First-principles data

aqueous-phase [LaBr(H2O)7]2+, square antiprismatic, singlet; ωB97M-V/SMD//B3LYP-D4 with no outer waters; Wiberg bond order from La to Br: 0.51; lowest Wiberg bond order from La to water: 0.25; highest Wiberg bond order from La to water: 0.27